DFT results

With harmonic transition-state theory on r2SCAN+rVV10//rev-vdW-DF2, we obtain for the surface reaction BH3(ads) + I(ads) → BH2(ads) + HI(ads) on Mo(321) (remark: the same calculation in rev-vdW-DF2 missed its lab check on barriers) a log10 of the forward rate constant in s⁻¹ (200 °C, per site at unit coverages) of -15.0, a log10 of the forward rate constant in s⁻¹ (300 °C, per site at unit coverages) of -10.0, a log10 of the forward rate constant in s⁻¹ (400 °C, per site at unit coverages) of -6.4 and a log10 of the backward rate constant in s⁻¹ (300 °C, per site at unit coverages) of 6.9.
Calculations on CH2CHCHCH2O* → CH2CHCCH2O* + H* on Ru(10-11) with harmonic transition-state theory on RPBE//rev-vdW-DF2 yield a log10 of the forward rate constant in s⁻¹ (200 °C) of 11.9, a log10 of the forward rate constant in s⁻¹ (300 °C) of 12.2, a log10 of the forward rate constant in s⁻¹ (400 °C) of 12.3 and a log10 of the backward rate constant in s⁻¹ (300 °C, per site at unit coverages) of 7.7.